Relaxed structures from a DFT study of these cases:
- Mo(CO)6 adsorbed on a full inhibitor layer of 2,2,6,6-tetramethyl-3,5-heptanedione (enol) (bound by Hthd → C11H19O2* + ½ H2; 1.7 per nm²) on bare TiN(100)
- the reaction Mo(CO)6 → Mo(CO)5* + CO* at a full inhibitor layer of 2,2,6,6-tetramethyl-3,5-heptanedione (enol) (bound by Hthd → C11H19O2* + ½ H2; 1.7 per nm²) on bare TiN(100)
- the reaction [C11H19O2]* + Mo(CO)6 → [C11H19O2]Mo(CO)5* + CO at a full inhibitor layer of 2,2,6,6-tetramethyl-3,5-heptanedione (enol) (bound by Hthd → C11H19O2* + ½ H2; 1.7 per nm²) on bare TiN(100)
- Mo(CO)6 adsorbed on a full inhibitor layer of 2,2,6,6-tetramethyl-3,5-heptanedione (enol) (bound by Hthd → C11H19O2* + ½ H2; 1.7 per nm²), less one molecule per cell, on bare TiN(100)
- the reaction [C11H19O2]* + Mo(CO)6 → [C11H19O2]Mo(CO)5* + CO at a full inhibitor layer of 2,2,6,6-tetramethyl-3,5-heptanedione (enol) (bound by Hthd → C11H19O2* + ½ H2; 1.7 per nm²), less one molecule per cell, on bare TiN(100)

They can include metastable forms and reference structures, such as a clean host or a free molecule. Learned potentials proposed many of the starting structures, and made any amorphous part.

A slab (C28H38MoN80O10Ti80), relaxed in r2SCAN+rVV10 with the first 80 atoms held:
237
Lattice="13.3585 0 0 0 13.3585 0 0 0 25" pbc="T T F"
N 0 0 6
N 6.679 0 6
Ti 4.676 0.668 6
Ti 11.355 0.668 6
N 2.672 1.336 6
N 9.351 1.336 6
Ti 0.668 2.004 6
Ti 7.347 2.004 6
N 5.343 2.672 6
N 12.023 2.672 6
Ti 3.34 3.34 6
Ti 10.019 3.34 6
N 1.336 4.008 6
N 8.015 4.008 6
Ti 6.011 4.676 6
Ti 12.691 4.676 6
N 4.008 5.343 6
N 10.687 5.343 6
Ti 2.004 6.011 6
Ti 8.683 6.011 6
N 0 6.679 6
N 6.679 6.679 6
Ti 4.676 7.347 6
Ti 11.355 7.347 6
N 2.672 8.015 6
N 9.351 8.015 6
Ti 0.668 8.683 6
Ti 7.347 8.683 6
N 5.343 9.351 6
N 12.023 9.351 6
Ti 3.34 10.019 6
Ti 10.019 10.019 6
N 1.336 10.687 6
N 8.015 10.687 6
Ti 6.011 11.355 6
Ti 12.691 11.355 6
N 4.008 12.023 6
N 10.687 12.023 6
Ti 2.004 12.691 6
Ti 8.683 12.691 6
Ti 0 0 8.112
Ti 6.679 0 8.112
N 4.676 0.668 8.112
N 11.355 0.668 8.112
Ti 2.672 1.336 8.112
Ti 9.351 1.336 8.112
N 0.668 2.004 8.112
N 7.347 2.004 8.112
Ti 5.343 2.672 8.112
Ti 12.023 2.672 8.112
N 3.34 3.34 8.112
N 10.019 3.34 8.112
Ti 1.336 4.008 8.112
Ti 8.015 4.008 8.112
N 6.011 4.676 8.112
N 12.691 4.676 8.112
Ti 4.008 5.343 8.112
Ti 10.687 5.343 8.112
N 2.004 6.011 8.112
N 8.683 6.011 8.112
Ti 0 6.679 8.112
Ti 6.679 6.679 8.112
N 4.676 7.347 8.112
N 11.355 7.347 8.112
Ti 2.672 8.015 8.112
Ti 9.351 8.015 8.112
N 0.668 8.683 8.112
N 7.347 8.683 8.112
Ti 5.343 9.351 8.112
Ti 12.023 9.351 8.112
N 3.34 10.019 8.112
N 10.019 10.019 8.112
Ti 1.336 10.687 8.112
Ti 8.015 10.687 8.112
N 6.011 11.355 8.112
N 12.691 11.355 8.112
Ti 4.008 12.023 8.112
Ti 10.687 12.023 8.112
N 2.004 12.691 8.112
N 8.683 12.691 8.112
Ti 4.677 0.66 10.22
Ti 11.382 0.678 10.229
N 2.665 1.339 10.238
N 9.355 1.328 10.233
Ti 0.64 1.992 10.229
Ti 7.347 2.014 10.217
N 5.341 2.673 10.233
Ti 3.332 3.334 10.215
Ti 10.037 3.328 10.208
N 1.336 4.008 10.241
N 8.023 4.009 10.232
Ti 6.016 4.68 10.215
Ti 12.694 4.668 10.231
N 4.005 5.348 10.234
N 10.691 5.348 10.237
Ti 1.992 6.04 10.215
Ti 8.681 6.014 10.227
Ti 4.693 7.372 10.23
Ti 11.389 7.363 10.223
N 9.351 8.014 10.248
Ti 0.66 8.675 10.23
Ti 7.322 8.7 10.246
Ti 3.368 10.019 10.244
Ti 10.031 10.005 10.23
N 1.336 10.688 10.245
N 8.02 10.683 10.237
Ti 6.004 11.332 10.232
Ti 12.68 11.352 10.243
N 4.003 12.026 10.248
N 10.687 12.023 10.245
Ti 1.987 12.704 10.223
Ti 8.682 12.674 10.227
N 6.681 13.354 10.237
N 12.022 2.674 10.265
N 0.002 6.675 10.256
N 6.683 6.684 10.254
N 2.674 8.023 10.252
N 5.339 9.351 10.277
N 12.027 9.354 10.275
N 13.356 13.353 10.269
Ti 6.686 0.015 12.223
Ti 2.674 1.345 12.226
Ti 9.341 1.332 12.221
Ti 5.343 2.671 12.224
Ti 1.335 4.014 12.239
Ti 8.01 4.005 12.22
Ti 4.018 5.335 12.214
Ti 10.688 5.341 12.222
Ti 9.355 8.015 12.234
Ti 1.331 10.7 12.234
Ti 10.694 12.014 12.237
N 11.332 0.656 12.324
N 0.683 2.024 12.331
N 9.997 3.345 12.316
N 12.684 4.666 12.332
N 2.03 6.001 12.323
Ti 6.703 6.663 12.279
N 4.694 7.278 12.284
N 11.338 7.328 12.324
Ti 2.648 7.993 12.336
N 0.687 8.692 12.322
N 10.018 10.017 12.348
N 3.296 10.08 12.294
Ti 8.012 10.702 12.282
N 6.013 11.38 12.341
Ti 4.019 12.063 12.283
N 2.012 12.702 12.339
Ti -0.001 0.024 12.436
N 4.681 0.688 12.371
N 7.346 2.008 12.377
Ti 12.011 2.671 12.42
N 3.343 3.34 12.377
N 6.014 4.667 12.376
N 8.693 6.005 12.384
Ti 0.006 6.668 12.395
N 7.362 8.67 12.372
N 12.687 11.352 12.361
N 8.686 12.704 12.356
Ti 5.294 9.33 12.494
Ti 12.036 9.322 12.461
C 4.225 8.809 14.249
O 0.098 6.617 14.334
O 0.041 0.149 14.391
O 11.856 2.566 14.394
O 3.137 8.237 14.388
O 12.076 9.101 14.431
H 9.05 1.959 14.539
O 8.013 10.837 14.518
O 4.174 12.095 14.637
H 10.011 4.196 14.676
H 2.074 5.018 14.689
H 0.566 4.074 14.899
O 6.632 6.795 14.918
H 10.528 10.935 14.914
H 1.604 11.668 14.853
C 7.064 10.31 14.968
H 9.419 8.654 15.17
C 4.629 11.237 15.29
C 1.393 4.572 15.42
H 2.546 0.582 15.469
C 6.248 7.735 15.485
C 13.281 0.314 15.644
C 9.156 1.778 15.615
C 11.571 2.134 15.556
C 0.086 6.716 15.593
C 12.013 8.769 15.658
H 9.353 0.717 15.785
C 10.003 4.117 15.765
H 0.326 10.914 15.819
Mo 5.525 9.584 15.94
C 1.22 11.538 15.867
H 1.941 3.813 15.982
C 10.749 10.926 15.983
H 8.195 2.037 16.068
H 9.018 4.429 16.122
C 12.332 1.167 16.226
C 10.275 2.67 16.188
H 10.741 4.814 16.165
C 9.666 8.671 16.236
H 11.637 11.535 16.156
H 2.676 6.856 16.333
C 12.747 7.734 16.257
C 0.869 5.648 16.378
C 2.205 0.406 16.491
C 10.945 9.493 16.484
H 1.973 11.007 16.45
H 9.91 11.39 16.506
C 0.928 12.902 16.503
H 9.793 7.642 16.58
H 8.821 9.113 16.768
H 2.02 1.37 16.971
H 12.555 4.394 16.969
H 3.007 13.254 17.031
C 2.054 6.337 17.064
H 12.158 1.049 17.283
H 12.707 7.671 17.333
C 3.987 9.173 17.293
C 13.354 4.968 17.438
H 2.664 5.59 17.581
C 6.516 10.165 17.605
C 10.248 2.56 17.714
H 1.712 7.066 17.798
H 10.258 1.521 18.048
H 0.608 4.27 18.016
C 11.236 9.52 17.986
H 12.872 12.203 18.011
C 0.478 12.71 17.951
H 9.329 3.015 18.09
H 12.911 5.682 18.133
O 3.202 9.114 18.121
H 11.092 3.08 18.172
H 12.223 9.937 18.194
H 11.18 8.527 18.434
H 0.4 0.303 18.482
H 10.489 10.142 18.486
O 7.092 10.52 18.535
H 1.213 12.098 18.479
